## ScAlO3, (010) film, about 8 Å thick (on the ordered crystal's own axes), with Ga for the outermost Sc
HISS+SOC results
computed smallest direct gap: 5.628 eV

## WMo2S5Te in Cm, 2D sheet, 2 layers
HSE12s results
computed smallest direct gap: 1.139 eV
hole mass (harmonic mean over directions): 1.449 m_e

## chalcopyrite CdSiSb2(110), 4.5 Å film
DFT (r2SCAN) results
computed smallest direct gap: 0.792 eV

## SrAu2SiSe4 in I222, (010) surface, 19.3 Å film
hybrid DFT (HSE06) results
computed smallest direct gap: 2.047 eV

## Ag2HgSiSe3Te(010) in Cm, 8.3 Å film
hybrid DFT (HSE06) results
computed smallest direct gap: 2.094 eV

## YZnSbO in P4/nmm
DFT (r2SCAN) results
computed smallest direct gap: 0.810 eV

## CuBiSF2 in Cmcm, (110) surface, 14.7 Å film
hybrid DFT (HSE06) results
computed smallest direct gap: 3.461 eV

## K4AgCl5(100) in I4, 4.8 Å film
hybrid DFT (HSE06) results
computed smallest direct gap: 4.832 eV